Computed values

We ran r²SCAN on silver in Fm-3m, No. 225 and found that its B$_{0}$ is 103 GPa. Experiment gives it a bulk modulus of 100 GPa (fcc).

When Au$_{4}$In$_{3}$Sn$_{2}$Sb in P3m1, No. 156 is calculated with r2SCAN+rVV10, the B$_{0}$ is 84 GPa.

We ran r2SCAN+U on YVO$_{3}$ in Pnma, No. 62 and found that its B$_{0}$ is 198 GPa.

When Y$_{3}$Ni$_{2}$Zn$_{9}$ in Immm, No. 71 is calculated with r²SCAN, the B$_{0}$ is 92 GPa.